amorphous InGaZnO4 generated with a cooling rate of 3 K/ps, O atom (of a hydroxyl; neighbours In at 2.11 Å (which has 6 O), In at 2.14 Å (6 O); H at 0.980 Å; 0.98 Å from the defect) at interstitial H (charge +1; as a hydroxyl; nearest metals In at 2.6 Å, Zn at 2.6 Å, In at 2.6 Å, Ga at 2.7 Å and Zn at 2.9 Å) by LAK with a full core hole on r²SCAN geometries (remark: such values missed their lab check; a learned potential made the glass; includes a lasting rearrangement of the glass) -> shift of the onset of the O K-edge absorption (relative to the same atom without the defect) 1.81 eV, shift of the centroid of the O K-edge absorption (relative to the same atom without the defect) 0.99 eV